| crystal | case | theory | remark | result |
|---|---|---|---|---|
| aqueous etch step in which HF and H3O⁺ together break the Si-O bond of the Hf-silicate cluster SiF3-OHf(OH)3 | 3 further explicit waters, etchant at 1 mol/L, its parts already together, associative path | PBE0-D3(BJ)/SMD//B3LYP-D4 | this method missed its lab check; includes the metal's uptake of water; the metal may hold too few waters; forms with a further bridge, which can be much lower, were left out | Gibbs energy of the reactant complex relative to the separated reactants (25 °C) -63.1 kJ/mol; Gibbs energy of the first transition state relative to the separated reactants (Si-F forms, 25 °C) -34.2 kJ/mol; Gibbs energy of the first intermediate relative to the separated reactants (adduct, 25 °C) -68.6 kJ/mol; Gibbs energy of the second transition state relative to the separated reactants (2 H transfers, 25 °C) -34.5 kJ/mol; Gibbs energy of the second intermediate relative to the separated reactants (adduct, 25 °C) -46.0 kJ/mol; Gibbs energy of the third transition state relative to the separated reactants (Si-O forms, 25 °C) -31.8 kJ/mol |
| α-cristobalite SiO2(101) with 4.9 single silanols per nm² | C atom (in C8H17CoN2; bonded to H, N and 2 C; one of 2 alike) of the adsorbed product of the step O-H* + Co(iPr-amd)2 → O-Co(iPr-amd)* + HiPr-amd (iPr-amd = N,N'-diisopropylacetamidinato), coverage 0.61 per nm² | PBEsol ΔSCF on r²SCAN+rVV10 geometries | not checked against measurements; the product may have lower forms | core-level C 1s binding-energy shift (relative to C bonded to 4 H in gaseous CH4) 0.25 eV |
| interstitial hydrogen in amorphous indium tin zinc oxide (In:Sn:Zn = 4:1:1) | 18 sampled sites that can trap electrons, Fermi level at the conduction band minimum | DD-PBE0 | a learned potential made the glass; not checked against measurements | share of sites whose stable charge is +1 100 % |
| centrosymmetric tetragonal P42/nmc ZrO2 with S on 3.12% of the anion positions | stress-free, Zr32O62S2 cell | DFT-LDA | the same calculation in r2SCAN+rVV10 missed its lab check; the tetragonal cell is distorted, and is tetragonal only on average | energy relative to the polar Pca21 phase 31.9 meV per formula unit |
| Si(100)-(2×1), with one Br on each dimer atom | one impact of a neutral 25 eV Kr atom, incident along the normal, on a line that passes 0.93 Å from Br 2.1 Å above the top and 0.70 Å from Si at the top, slab at 0 K, depths below the host's highest atom, negative above it | r²SCAN molecular dynamics | one trajectory, not a mean | depth of the projectile (at 69.5 fs) -2.63 Å; depth of the projectile (at 106.9 fs) -2.02 Å; depth of the projectile (at 190.9 fs) -1.60 Å; depth of the projectile (at 307.9 fs) -3.06 Å; depth of the projectile (at 373.9 fs) -4.32 Å |
| Al_P in free-standing monolayer phosphorene | - | dielectric-dependent range-separated hybrid r²SCAN | such values missed their lab check | transition level above valence band (0/-1) 1.90 eV; transition level below conduction band (0/-1) 0.25 eV; transition level relative to the vacuum level (0/-1) -3.86 eV |
| non-crystalline Ga-Zn oxide of metal composition Ga:Zn = 1:1 | O atom (bonded to 1 Ga and 3 Zn; to 1 Ga and 2 Zn without the defect; 3.02 Å from the defect) at interstitial H (charge -1; as H on metal; nearest metals Zn at 1.7 Å, Zn at 1.7 Å, Zn at 2.8 Å, Zn at 3.1 Å and Ga at 3.2 Å) | HSE06 on r²SCAN geometries | such values missed their lab check; a learned potential made the glass; usually not the lowest form at this charge; the sign means little, as η is near 1 | quadrupole coupling C_Q of ¹⁷O -3.15 MHz |
| gas-phase reaction SiH2IN(CH3)2 + HI → SiHI2N(CH3)2 + H2 | - | PBE0-D3(BJ)//ωB97X-D3(BJ) | - | reaction enthalpy at 298 K -71.0 kJ/mol |
| SiH3SiH2SiH2 adsorbed on Ni-terminated δ-Ni2Si(100) (axes b < a < c) precovered with 5.7 CO per nm² | 1.05 nm² cell | r²SCAN+rVV10//rev-vdW-DF2 | the same calculation in rev-vdW-DF2 missed its lab check on clean surfaces; the layer rearranges into a higher form than its reference, and a lower one may exist | formation energy (against SiH4(g) and H2(g)) -1.67 eV |
| non-crystalline In-Ga oxide of metal composition In:Ga = 1:1 | In atom (bonded to 5 O at 2.05 to 2.56 Å), defect-free, quenched sample 5 | r2SCAN meta-GGA | such values missed their lab check, which had only other elements; a learned potential made the glass | quadrupole coupling C_Q of ¹¹⁵In -200 MHz; field-gradient asymmetry η 0.82 |
| cubic diamond (C) | nearest-neighbor S_C–B_C pair, charge 0, spin 1/2, about Cs symmetry, nucleus: C with 3 C at 1.52 to 1.54 Å and 1 B at 1.55 Å, 2.53 Å from the atom with the most spin | HSE06 hybrid DFT | - | isotropic ¹³C hyperfine coupling a 21.5 MHz; axial ¹³C hyperfine coupling b (A∥ = a + 2b) 1.49 MHz; net spin on the atom (in its Voronoi cell) 0.024 electrons; net s spin on the atom (in its PAW sphere) 0.003 electrons; net p spin on the atom (in its PAW sphere) 0.007 electrons |
| non-crystalline In-Ga oxide of metal composition In:Ga = 2:1 | In atom (bonded to 6 O at 2.10 to 2.49 Å), defect-free, quenched sample 7 | r2SCAN meta-GGA | such values missed their lab check, which had only other elements; a learned potential made the glass | quadrupole coupling C_Q of ¹¹⁵In 199 MHz; field-gradient asymmetry η 0.51 |